Calculations on Sc-doped wurtzite GaN with Sc on 8.33% of cation sites (stress-free, one quasi-random Ga44Sc4N48 cell) with r2SCAN+rVV10 yield a density ρ of 5.875 g/cc, an ω_eff,⊥ of the polar phonons (⊥ c) of 552 cm⁻¹ and an effective polar phonon frequency for E ∥ c of 519 cm⁻¹.
Calculations on Rh₆₅N₃₅ (amorphous) (melt-quenched) with DFT-PBEsol (remark: some light atoms bonded to each other; partly a metal with trapped N2 molecules; not fully relaxed; a learned potential made the glass) yield a density (ρ) of 9.35 g/cc.